First-principles data

AlB2-type YB2 (P6/mmm) / PBEsol / energy of formation: -0.63 eV per atom
TiMnCoGa (F-43m) / PBEsol / lattice constant a: 5.799 Å / density: 7.884 g/cm³ / mean distance to the nearest neighbour: 2.511 Å / mean distance from Ti to its 8 nearest neighbours: 2.511 Å
W2RhAg (P4/mmm) / r2SCAN / density of states within about 0.4 eV of the Fermi level: 0.796 states/eV per atom
Sn2In4AgLiSr2 (Aem2), superlattice with 2/2 periodicity / HSE06 / density of states within about 0.4 eV of the Fermi level: 0.192 states/eV per atom
V2MoTaC2 (Pm) / OFR2 / density of states within about 0.4 eV of the Fermi level: 0.535 states/eV per atom
CuNiLaSi2 (P4/nmm) / PET-OMat-S (machine-learned potential) / energy of formation: -0.69 eV per atom
ZnPbSeTe, ultrathin sheet, two monolayers stacked with a 180° twist, selenium above tellurium / HSE06+D3 (remark: doubtful) / ionization potential: 5.76 eV
Pt3CoRh2 (Cmmm) / SevenNet-l3i5 (machine-learned potential) / energy of formation: -0.05 eV per atom
Ta3Te (Pm-3n) / SCAN / calculated band gap: 0.00 eV
Zn2SeS (P4/mmm), 3 + 3 superlattice / LDA / volume: 17.0 Å³ per atom
ordered HfNbCSe0.5S0.5 (P-6m2), superlattice with 1/1 periodicity / mBEEF / volume: 14.5 Å³ per atom
LiEuTeH (P4/nmm) / r2SCAN / energy of formation: -1.22 eV per atom
Cu2TlScO4 (P-6m2), superlattice with 2/2 periodicity / PBEsol / energy of formation: -1.50 eV per atom
AgPdRhHf (Pmmm) / PET-OMAD-S (machine-learned potential) / energy of formation: -0.62 eV per atom
AuCdPd4W2 (R-3m), superlattice with 1/1 periodicity / r2SCAN+D3(BJ)-ATM / calculated band gap: 0.00 eV
AuAgCa4N2 (C2/m), superlattice with 2/2 periodicity / PBEsol / energy of formation: -0.76 eV per atom
4H-SnS2 / r2SCAN+D3(BJ) (remark: doubtful) / hole mass (harmonic mean over directions): 1.393 m_e
Rb3Cs3TeSe5 (P31m), superlattice with 2/2 periodicity / HSE06 / onset of strong absorption (10 per μm): 4.143 eV / reflectance at 589 nm: 10.64 % / refractive index at 589 nm: 1.968 / extinction coefficient at 589 nm: 0.012 / refractive index at 193 nm: 1.955 / extinction coefficient at 193 nm: 1.295
ordered CuAl0.5Ga0.5S2 (I-4), superlattice with 1/1 periodicity / HSE06 / median energy of the optical transitions: 7.420 eV
CuGdSi (P63/mmc) / SOGGA / volume: 18.2 Å³ per atom
Ni4Si (Cmmm) / SOGGA / volume: 11.3 Å³ per atom
Ag2CsIBrCl (Pmmn), superlattice with 2/2 periodicity / PBEsol / energy of formation: -0.90 eV per atom
Ta2CoAgCu4 (P21/m), 2 + 2 superlattice / EAM (force field) / shear modulus (Hill average): 47.23 GPa / Young's modulus (Hill average): 127.3 GPa / Poisson's ratio (Hill average): 0.348 / longitudinal speed of sound in a polycrystal: 4.135 km/s / transverse speed of sound in a polycrystal: 1.998 km/s / elastic Debye temperature: 279.2 K
In3Pt2 (P-3m1) / PBEsol / density of states within about 0.4 eV of the Fermi level: 0.248 states/eV per atom
Ni2Pd2Fe6CoMn (Pm), superlattice with 1/1 periodicity / HSE12 / net moment: 2.21 μB per atom
Pd3Sc2Sm (P4/mmm) / LDA / calculated band gap: 0.00 eV
Zn2Ir2VTiMg2 (Pmn21), superlattice with 2/2 periodicity / r2SCAN / mean distance from V to its 8 nearest neighbours: 2.643 Å
ordered Cs0.5K0.5AuCl4 (C2), superlattice with 1/1 periodicity / PET-OMAD-S+D3(BJ) (machine-learned potential) / bulk modulus: 15 GPa
NiIr3La2As4 (P-4m2) / PBEsol+DMFT / largest lasting moment of a d shell in the paramagnet: 0.130 μB / largest instantaneous moment of a d shell: 0.985 μB / mass enhancement of the quasiparticles: 1.112
HgCdS2 (Cm) / HSE06 / density: 6.066 g/cm³ / mean distance to the nearest neighbour: 2.555 Å / lattice constant a: 13.87 Å / lattice constant b: 4.182 Å / lattice constant c: 7.231 Å / β of the conventional cell: 100.0 °
TaYN2 (P63/mmc) / r2SCAN / volume: 12.1 Å³ per atom
PtIrCaSiGe (Pmm2), superlattice with 1/1 periodicity / SevenNet-0 (machine-learned potential) / energy of formation: -0.85 eV per atom